DFT results

* C14H14BrFO [P1, triclinic]: r2SCAN+rVV10 conduction-band effective mass 8.00 m_e
* BaLaPd2 [P2_1/m, monoclinic]: r2SCAN mean imaginary part of the interband dielectric function from 800 to 2500 nm 18
* CsWCl6 [C2/c, monoclinic]: r2SCAN+U+rVV10 EFG V_zz (Cs) -2.51 ×10²¹ V/m², electric field gradient asymmetry η at the cesium nucleus 0.31, Cs quadrupolar coupling constant C_Q (absolute value) 0.208 MHz, highest nuclear quadrupole resonance frequency of cesium 0.044 MHz, EFG V_zz (W) 28.8 ×10²¹ V/m², electric field gradient asymmetry η at the tungsten nucleus 0.58
* C13H17NOS [P-1, triclinic]: r2SCAN+rVV10 conduction-band effective mass 3.30 m_e
* CaFe4(PO4)4 [P1]: r2SCAN+U electron density-of-states effective mass 15 m_e, effective DOS N_c (T = 300 K) 1.4e+21 cm⁻³, ΔE to next CB (same spin) 0.03 eV, exchange splitting between the conduction band minima of the two spin channels 0.06 eV, m_dh* 17 m_e, effective density of states in the valence band at room temperature 1.7e+21 cm⁻³
* C12H22Br2 [C2/c]: r2SCAN+rVV10 average C Bader charge -0.01 e, average H Bader charge 0.02 e, average Br Bader charge -0.20 e
* Sc2MgPt4In [P4/mmm, tetragonal]: r2SCAN DOS at E_F with SOC 0.49 per eV per atom
* Ni5Ge [Cmme]: r2SCAN average Ni Bader charge -0.03 e, average Ge Bader charge 0.17 e
* Dion–Jacobson layered perovskite CsSr2Nb3O10: r2SCAN pressure derivative of the band gap -4.1 meV/GPa, computed change in band gap per unit volumetric strain 0.36 eV, bulk modulus 87.2 GPa
* Ca2AuTe [Cmcm, orthorhombic]: r2SCAN+rVV10 Ca 3d projected DOS at the Fermi level (states/eV per Ca atom) 0.36, Au 5d projected DOS at the Fermi level (states/eV per Au atom) 0.033, Te 5s projected DOS at the Fermi level (states/eV per Te atom) 0.004, Te 5p projected DOS at the Fermi level (states/eV per Te atom) 0.054
* HfZrN [P3m1, trigonal]: r2SCAN interband contribution to ε_2 at 0.5 eV 13, interband contribution to ε_2 at 0.75 eV 23, interband contribution to ε_2 at 1 eV 22, interband contribution to ε_2 at 1.25 eV 20, interband contribution to ε_2 at 1.5 eV 14, interband contribution to ε_2 at 2 eV 17
* Ni2FeGe [P2_1/m, monoclinic]: r2SCAN plasma energy ħω_p 3.59 eV, rms Fermi velocity ⟨v_F²⟩^(1/2) 3.04 ×10⁵ m/s, figure of merit ρ_0λ 12.3 ×10⁻¹⁶ Ω m², minimum plasma frequency 1.68 eV, highest plasma frequency ω_p in any direction 5.11 eV, resistivity scaling figure of merit ρλ for the best axis 6.09 ×10⁻¹⁶ Ω m²
* TiCoBeGa [F-43m, cubic]: r2SCAN energy separation ΔE to the next valence band 0.00 eV
* FeOF [P4_2/m, tetragonal]: r2SCAN+U C11 272 GPa, C12 31.9 GPa, C13 109 GPa, C33 297 GPa, C44 65.3 GPa, C66 33.6 GPa
* BaRh6Bi4 [P-6m2, hexagonal]: r2SCAN V/N 20.4 Å³/atom
* FeN2Se2 [C2/m, monoclinic]: r2SCAN+rVV10 unscreened Drude plasma energy 1.86 eV, lowest of the three principal unscreened plasma energies 0.03 eV, lowest plasmon energy 16.68 eV, opaque-surface solar absorptance α_sol 65 %, VLT (10 nm film) 55 %, bandwidth of hyperbolic dispersion 0.27 eV
* Ce2(SeO3)3 [Pnma, orthorhombic]: HSE06 computed minimum direct band gap 3.89 eV
* BaGa2Si2O8 [P2_1/c, monoclinic]: r2SCAN conduction-band effective mass 0.47 m_e
* C14H21BrO3 [P2_1, monoclinic]: r2SCAN+rVV10 shifted to the HSE06 gap threshold energy for direct absorption of 1 per micrometer 6.02 eV, computed absorption onset relative to the band gap 0.28 eV, threshold energy for direct absorption of 10 per micrometer 7.18 eV, 589 nm absorption coefficient due to k-conserving transitions 0.00 per μm, η_max of an ideal 0.5 μm thick solar cell (direct transitions only) 0.0 %
* Ag2Ta4O11 [R-3c, rhombohedral]: r2SCAN shifted to the HSE06 gap n_∞ 2.21, high-frequency dielectric constant 4.89, 589 nm refractive index 2.27, optical anisotropy Δn in the long-wavelength limit 0.080, double refraction for 589 nm light 0.098, Abbe number 26
* VNi12Ge3 [P4/mmm, tetragonal]: r2SCAN electronic DOS at the Fermi energy 0.29 per eV per atom
* Rb2H4TeO6 [C2/c, monoclinic]: r2SCAN+rVV10 V/N 13.8 Å³/atom
* CuSnF6 [P-1, triclinic]: r2SCAN pressure derivative of the band gap -6.6 meV/GPa, computed change in band gap per unit volumetric strain 0.15 eV, computed slope of the minimum direct gap vs. ln(V/V_0) 0.13 eV, d(log moment)/d(log volume) -0.03, bulk modulus 23.2 GPa
* NiAgIn [Cmcm, orthorhombic]: r2SCAN shear modulus 34.8 GPa, elastic modulus (E) 94.8 GPa, Poisson ratio 0.36, density 9.72 g/cm^3, bulk modulus 111 GPa, universal anisotropy index A^U 0.77
* CsBeUN3 [P2_1/m, monoclinic]: r2SCAN conduction-band effective mass 5.90 m_e
* NaSi2O4(OH)·H2O [Fdd2, orthorhombic]: HSE06 computed minimum direct band gap 7.00 eV, computed band-gap energy (incl. SOC) 6.98 eV
* CsIn4Cl5 [C2/m, monoclinic]: r2SCAN+rVV10 shifted to the HSE06 gap n_∞ 2.11, high-frequency dielectric constant 4.46, 589 nm refractive index 2.27, optical anisotropy Δn in the long-wavelength limit 0.016, double refraction for 589 nm light 0.034, threshold energy for direct absorption of 1 per micrometer 2.70 eV
* double perovskite NaBa2IO6: r2SCAN C11 159 GPa, C12 51.9 GPa, C44 53.8 GPa
* LaMg2Ag3 [P4/mmm, tetragonal]: r2SCAN electronic DOS at the Fermi energy 0.51 per eV per atom
* Zn2GaSiAs4 [I-42m]: r2SCAN d_NN(Si–As) 2.37 angstrom, d_NN(Zn–As) 2.44 angstrom, d_NN(Ga–As) 2.45 angstrom
* Bi2CuIrO6 [P21/c]: r2SCAN computed energy band gap 0.00 eV
* RbHgAuS2 [P2/c]: r2SCAN+rVV10 shifted to the HSE06 gap refractive index at 589 nm nearly normal to the bc plane 2.46, real part of the refractive index for E ∥ b at 589 nm 2.52, index of refraction at 589 nm for light polarized 7° from the c-axis 2.58